With r2SCAN+rVV10, we obtain for C10H10CdCl2N2 in P21/c a dE_g/dP of -30.9 meV/GPa, a calculated volumetric deformation potential of the energy gap of 0.41 eV, a calculated logarithmic volume derivative of the minimum direct bandgap of -0.58 eV and a bulk modulus under hydrostatic loading of 13.4 GPa. With DFT-r2SCAN, we obtain for tetragonal AgCu₇ in I4/mmm a reflectivity at 450 nm of 58 %, a reflectivity at 550 nm of 67 %, a reflectivity at 633 nm of 73 % and a reflectivity at 650 nm of 75 %. With DFT-r2SCAN, we obtain for hexagonal Cd₂Pd₃Na₃ in P6̄2m a Pd 4d PDOS at E_F (states/eV/Pd atom) of 0.13 and a Cd 4d PDOS at E_F (states/eV/Cd atom) of 0.007. With DFT-HSE06, we obtain for monoclinic MnPbSr₂Cl₈ in P2/m a calculated E_gap of 4.82 eV. Calculations on monoclinic Cr₃AuO₈ in C2/m with r2SCAN+U yield a heat of formation of -1.55 eV/atom. Calculations on monoclinic In₂MnBiSe₆ in C2/c with r2SCAN+rVV10 yield a Bi 6s PDOS at E_F (states/eV/Bi atom) of 0.013, a Bi 6p PDOS at E_F (states/eV/Bi atom) of 0.011, a Mn 3d PDOS at E_F (states/eV/Mn atom) of 0.23, an In 5s PDOS at E_F (states/eV/In atom) of 0.007, an In 5p PDOS at E_F (states/eV/In atom) of 0.015 and a Se 4p PDOS at E_F (states/eV/Se atom) of 0.15. Calculations on monoclinic AmUSr₂O₆ in P2₁/c with DFT-HSE06 yield a calculated minimum direct band gap of 2.89 eV. With DFT-r2SCAN, we obtain for Pb4Eu3BiO14 in R-3m a N_V (300 K) of 4.3e+19 cm⁻³, a VB1–VB2 splitting in the spin channel of the VBM of 0.05 eV and an energy spacing ΔE between the α- and β-spin valence-band tops of 0.28 eV. With r2SCAN+rVV10, we obtain for LaSn2Bi in P4/mmm a real part of the dielectric constant at a wavelength of 633 nm of -13 and an imaginary permittivity ε″ at 633 nm of 21. Calculations on monoclinic Ga₅Ni₂Zr₄ in P2/m with DFT-r2SCAN yield a Zr 4d PDOS at E_F (states/eV/Zr atom) of 0.72, a Ni 3d PDOS at E_F (states/eV/Ni atom) of 0.42, a Ga 4s PDOS at E_F (states/eV/Ga atom) of 0.024 and a Ga 4p PDOS at E_F (states/eV/Ga atom) of 0.23. Calculations on monoclinic SnUIn₂Te₄ in P2/m with r2SCAN+rVV10 yield a 5s-projected electron count per In site in the occupied bands of 1.8, an In 5s-band center vs. E_F (occupied states) of -3.67 eV, a 5p-projected electron count per In site in the occupied bands of 1.3, a 6d-projected electron count per U site in the occupied bands of 2.3, a 5f-projected electron count per U site in the occupied bands of 3.0 and a U 5f-band center vs. E_F (occupied states) of -0.67 eV. Calculations on monoclinic Zn₁₁NiLa in C2/m with DFT-r2SCAN yield a CIELAB lightness of 85, a colour parameter a* of -1, a CIE 1976 b* coordinate of -1 and a C* (CIELAB color) of 1.